NiAs-type MnSe in P63/mmc, +1% biaxial strain in the (0001) plane
functional: DFT (PBE)
lowest zone-center optical phonon frequency (negative if imaginary): 78.02 cm⁻¹

CaCl2-type CaBr2 in Pnnm, +2.4% biaxial strain in the (100) plane
functional: DFT (PBEsol)
lowest zone-center optical phonon frequency (negative if imaginary): 36.51 cm⁻¹